When the (110) surface of Ca2PtAu (space group P4/mmm) (7.4 Å film) is calculated with optB88-vdW, the work function φ is 3.42 eV.
We ran r2SCAN meta-GGA on the (100) surface of Au2SnBi (space group Pmmn) (11.0 Å film) and found that its work function φ is 4.40 eV.